{"compound": "zircon-type EuCrO4(100)", "system": "slab thickness = 3.6 Å", "method": "r2SCAN", "magnetic moment [μB/atom]": 1.2}
{"compound": "NiAg2Zn5", "space_group": "I4/mmm", "system": "neutral V_Zn center (12-fold site), vs. pure elements, 32 atoms/cell", "method": "MACE-MPA-0 (machine-learned potential)", "remark": "doubtful: it relaxed to a cell whose proportions differ from the given one's by over 8%", "formation enthalpy [eV]": 0.3}
{"compound": "La2GeI2", "space_group": "R-3m", "system": "P_Ge center, substituted fraction x = 1/7", "method": "HSE06+D3(BJ)", "maximum site-projected spin moment [Bohr magnetons]": 0.039}
{"compound": "Ru4IrNiAl6", "space_group": "P4mm", "system": "neutral Al vacancy (site 5 of 6), 48-atom cell, from the pure elements", "method": "PBEsol", "formation enthalpy [eV]": 4.6}
{"compound": "Sr2Pt3NiAl4", "space_group": "P-4m2", "method": "HSE06", "density of states within about 0.4 eV of the Fermi energy [states/eV per atom]": 0.412}
{"compound": "NaCuZr2F11", "space_group": "P-1", "system": "neutral V_F center (site 1 of 6), vs. pure elements, 30 atoms/cell", "method": "r2SCAN+rVV10", "formation enthalpy [eV]": 4.3}
{"compound": "Re3As7", "space_group": "Im-3m", "method": "OFR2", "density of states within about 0.4 eV of the Fermi energy [states/eV per atom]": 0.478}
{"compound": "V4Rh(001)", "space_group": "C2/m", "system": "slab thickness = 7.9 Å", "method": "HSE06", "remark": "doubtful: it includes the strain energy of another functional's geometry", "specific surface energy [J/m2]": 3.0}